DFT results

r2SCAN+SOC predicts that a Ti2InN(11-20) slab (space group R3m) (4.6 Å thick film) (remark: doubtful: it includes the strain energy of another functional's geometry) has a specific surface energy of 1.85 J m⁻².

DFT-PBEsol gives a V5Al3(100) slab (space group I4/mmm) (3.7 Å thick film) a specific surface energy of 2.15 J m⁻².

DFT-r2SCAN predicts that a TiRuO3(110) slab (space group P2_1/m) (10.8 Å thick film) has a specific surface energy of 1.23 J m⁻².

DFT-PBEsol predicts that the (100) surface of Cs2IrClBr5 (space group I4mm) (3.7 Å film) has a specific surface energy of 0.13 J m⁻².